First-principles data

* monoclinic hafnia (space group P21/c), V_O-Ti_Hf, charge +2, on the O site with 3 Hf at 2.04 to 2.14 Å: r2SCAN (remark: such values missed their lab check, which had only other elements; the frozen core may make Hf's shifts 10 to 20% too large) initial-state Hf 4f BE shift vs. pristine bulk (one atom, 2.8 Å from defect center) 0.54 eV, initial-state Hf 4f BE shift vs. pristine bulk (one atom, 3.3 Å from defect center) 0.51 eV, initial-state Hf 4f core-level binding-energy shift relative to the perfect crystal (single atom 3.8 Å from the defect center, lower value of the 2 inequivalent sites at that distance) 0.34 eV, initial-state Hf 4f core-level binding energy shift relative to the pristine crystal for an atom 3.8 Å from the defect center (higher value of 2 inequivalent site types at that distance) 0.60 eV, initial-state Hf 4f BE shift vs. pristine bulk (one atom, 4.4 Å from defect center) 0.18 eV
* monoclinic HZO (space group Pc), V_O-Si_Hf, polar orthorhombic phase, Hf and Zr in alternate (001) planes, charge 0, on the O site with 2 Hf at 2.04 to 2.13 Å and 1 Zr at 2.17 Å: r2SCAN (remark: such values missed their lab check, which had only other elements; the frozen core may make Hf's shifts 10 to 20% too large) initial-state Hf 4f BE shift vs. pristine bulk (one atom, 2.9 Å from defect center) 0.15 eV